DFT results

* gas-phase dissociative electron attachment e⁻ + PEt → P⁻ + C2H5: CCSD(T)//ωB97X-D3(BJ) (remark: not checked against measurements) thermochemical threshold E<sub>th</sub>(0 K) 1.83 eV
* gas-phase ion-pair formation e⁻ + GaMe(CF3) → GaMe⁺ + CF3⁻ + e⁻: r2SCAN-D4//ωB97X-D3(BJ) (remark: not checked against measurements) thermochemical threshold E<sub>th</sub>(0 K) 7.68 eV
* gas-phase dissociative electron attachment e⁻ + SnH3Et → SnH3⁻ + C2H5: PBE0-D3(BJ)//ωB97X-D3(BJ) (remark: not checked against measurements) thermochemical threshold E<sub>th</sub>(0 K) 0.80 eV
* O⁻ production by DEA to gas-phase IrOI with IrI as the neutral fragment: ωB97M-V//ωB97X-D3(BJ) (remark: not checked against measurements; unsure, as CCSD(T) disagrees; a ground state's spin is unsure; spin-contaminated) thermochemical threshold E<sub>th</sub>(0 K) 3.13 eV
* the gas-phase dissociative ionization e⁻ + ZrCl(NMe2)2 → ZrCl(NMe2)⁺ + NMe2 + 2 e⁻: r2SCAN-D4//ωB97X-D3(BJ) (remark: not checked against measurements) thermochemical threshold E<sub>th</sub>(0 K) 9.98 eV
* TiCl<sub>3</sub>(NH<sub>3</sub>)⁻ + Cl dissociation channel of electron attachment to an isolated TiCl<sub>4</sub>(NH<sub>3</sub>) molecule: ωB97M-V//ωB97X-D3(BJ) (remark: not checked against measurements; far from the other functionals) thermochemical threshold E<sub>th</sub>(0 K) 1.42 eV
* gas-phase dissociative ionization e⁻ + BuPO3H2 → CH3CHCH2CH2P(O)(OH)2 + H⁺ + 2 e⁻, parent molecule: butylphosphonic acid: B2GP-PLYP-D3(BJ)//ωB97X-D3(BJ) (remark: not checked against measurements) thermochemical threshold E<sub>th</sub>(0 K) 17.68 eV
* gas-phase dissociative ionization e⁻ + GaH(OiPr) → GaH + OiPr⁺ (rearranged) + 2 e⁻: PBE0-D3(BJ)//ωB97X-D3(BJ) (remark: not checked against measurements) thermochemical threshold E<sub>th</sub>(0 K) 7.99 eV
* dissociative electron attachment to gas-phase Co(CO)(NO)(PH<sub>3</sub>) producing Co(CO)(NO)⁻ and PH<sub>3</sub>: r2SCAN-D4//ωB97X-D3(BJ) (remark: not checked against measurements) thermochemical threshold E<sub>th</sub>(0 K) -0.10 eV
* gas-phase ion-pair formation e⁻ + B(OMe)2 → B(OMe)⁺ + OCH3⁻ + e⁻: B2GP-PLYP-D3(BJ)//ωB97X-D3(BJ) (remark: not checked against measurements) thermochemical threshold E<sub>th</sub>(0 K) 11.01 eV
* the gas-phase dissociative ionization e⁻ + SiMe2(iPr) → SiMe2 + iPr⁺ + 2 e⁻: ωB97M-V//ωB97X-D3(BJ) (remark: not checked against measurements) thermochemical threshold E<sub>th</sub>(0 K) 9.46 eV
* gas-phase EI fragmentation C<sub>6</sub>F<sub>6</sub> + e⁻ → [C<sub>6</sub>F<sub>5</sub>]⁺ + F + 2e⁻, parent molecule: hexafluorobenzene: r2SCAN-D4//ωB97X-D3(BJ) (remark: a ground state's spin is unsure) thermochemical threshold E<sub>th</sub>(0 K) 14.46 eV
* electron-impact ion-pair formation from gas-phase HfCl(NH<sub>2</sub>)<sub>2</sub> giving Hf(NH<sub>2</sub>)<sub>2</sub>⁺ and Cl⁻: ωB97M-V//ωB97X-D3(BJ) (remark: not checked against measurements) thermochemical threshold E<sub>th</sub>(0 K) 7.93 eV
* gas-phase dissociative ionization e⁻ + Ti(OMe)2 → Ti(OMe)⁺ + OCH3 + 2 e⁻: PBE0-D3(BJ)//ωB97X-D3(BJ) (remark: not checked against measurements) thermochemical threshold E<sub>th</sub>(0 K) 10.87 eV
* gas-phase dissociative ionization e⁻ + Rh(allyl)2 → Rh(allyl)⁺ + allyl + 2 e⁻: CCSD(T)//ωB97X-D3(BJ) (remark: not checked against measurements) thermochemical threshold E<sub>th</sub>(0 K) 9.68 eV
* gas-phase ion-pair formation e⁻ + Mo(MeCp)(CO)2(NO) → Mo(MeCp)(CO)2⁺ + NO⁻ + e⁻: r2SCAN-D4//ωB97X-D3(BJ) (remark: not checked against measurements; a ground state's spin is unsure) thermochemical threshold E<sub>th</sub>(0 K) 10.38 eV
* gas-phase ion-pair formation e⁻ + Pt(acac) → Pt⁺ + acac⁻ + e⁻, acac: acetylacetonato: B2GP-PLYP-D3(BJ)//ωB97X-D3(BJ) (remark: not checked against measurements; includes a large, rough spin-orbit shift) thermochemical threshold E<sub>th</sub>(0 K) 9.08 eV
* the gas-phase dissociative electron attachment e⁻ + Ge(SiH3) → Ge⁻ + SiH3: PBE0-D3(BJ)//ωB97X-D3(BJ) (remark: not checked against measurements) thermochemical threshold E<sub>th</sub>(0 K) 1.05 eV
* gas-phase dissociative electron attachment e⁻ + SiH2Et → SiH2⁻ + C2H5: PBE0-D3(BJ)//ωB97X-D3(BJ) (remark: not checked against measurements) thermochemical threshold E<sub>th</sub>(0 K) 1.48 eV
* gas-phase dissociative electron attachment e⁻ + HfCp2(OH)2 → HfCp(OH)2 + Cp⁻: B2GP-PLYP-D3(BJ)//ωB97X-D3(BJ) (remark: not checked against measurements) thermochemical threshold E<sub>th</sub>(0 K) 2.00 eV
* dissociative electron attachment to gas-phase W(CO)<sub>3</sub>(PH<sub>3</sub>) producing W(CO)<sub>3</sub>⁻ and PH<sub>3</sub>: B2GP-PLYP-D3(BJ)//ωB97X-D3(BJ) (remark: not checked against measurements) thermochemical threshold E<sub>th</sub>(0 K) -0.12 eV
* electron-impact ion-pair formation from gas-phase SiF<sub>2</sub>I giving SiFI⁺ and F⁻: PBE0-D3(BJ)//ωB97X-D3(BJ) (remark: not checked against measurements) thermochemical threshold E<sub>th</sub>(0 K) 10.76 eV
* the gas-phase dissociative electron attachment e⁻ + Sc(OMe)2 → Sc(OMe)⁻ + OCH3: CCSD(T)//ωB97X-D3(BJ) (remark: not checked against measurements) thermochemical threshold E<sub>th</sub>(0 K) 4.35 eV
* gas-phase dissociative ionization e⁻ + ZrCl3(NEt2) → ZrCl2(NEt2) + Cl⁺ + 2 e⁻: PBE0-D3(BJ)//ωB97X-D3(BJ) (remark: not checked against measurements) thermochemical threshold E<sub>th</sub>(0 K) 17.96 eV
* the gas-phase dissociative electron attachment e⁻ + SiH3(OPh) → SiH3⁻ + OPh: r2SCAN-D4//ωB97X-D3(BJ) (remark: not checked against measurements) thermochemical threshold E<sub>th</sub>(0 K) 2.35 eV
* gas-phase ion-pair formation e⁻ + Ti(NEtMe)4 → Ti(NEtMe)3⁺ (rearranged) + NEtMe⁻ + e⁻: B2GP-PLYP-D3(BJ)//ωB97X-D3(BJ) (remark: not checked against measurements) thermochemical threshold E<sub>th</sub>(0 K) 7.98 eV
* gas-phase ion-pair formation e⁻ + PMe2(iPr) → PMe(iPr)⁺ + CH3⁻ + e⁻: CCSD(T)//ωB97X-D3(BJ) (remark: not checked against measurements) thermochemical threshold E<sub>th</sub>(0 K) 10.50 eV
* gas-phase dipolar dissociation e⁻ + NbCl<sub>5</sub>(CO) → NbCl<sub>5</sub>⁻ + CO⁺ + e⁻: ωB97M-V//ωB97X-D3(BJ) (remark: not checked against measurements) thermochemical threshold E<sub>th</sub>(0 K) 11.10 eV
* CH<sub>2</sub>F⁻ + Br dissociation channel of electron attachment to an isolated CH<sub>2</sub>FBr molecule: B2GP-PLYP-D3(BJ)//ωB97X-D3(BJ) (remark: not checked against measurements) thermochemical threshold E<sub>th</sub>(0 K) 2.74 eV
* the gas-phase dissociative ionization e⁻ + InMe2(NH3) → InMe2⁺ + NH3 + 2 e⁻: B2GP-PLYP-D3(BJ)//ωB97X-D3(BJ) (remark: not checked against measurements) thermochemical threshold E<sub>th</sub>(0 K) 6.27 eV
* gas-phase DEA channel Sn(NH<sub>2</sub>)<sub>2</sub> + e⁻ → Sn(NH<sub>2</sub>) + NH<sub>2</sub>⁻: CCSD(T)//ωB97X-D3(BJ) (remark: not checked against measurements) thermochemical threshold E<sub>th</sub>(0 K) 2.51 eV
* gas-phase dissociative electron attachment e⁻ + Al(tBu)3 → Al(tBu)2⁻ + tBu: B2GP-PLYP-D3(BJ)//ωB97X-D3(BJ) (remark: not checked against measurements) thermochemical threshold E<sub>th</sub>(0 K) 1.76 eV